First-principles data

Ga2AsSb (001)–Ag interface / r2SCAN with HSE06 band edges (remark: this method failed a lab check: a barrier's change between two contacts on one III–V crystal; this method failed a lab check: a barrier's change between two nitrides or other such compounds on Si or Ge) / electron injection barrier: 0.241 eV / hole injection barrier: 0.171 eV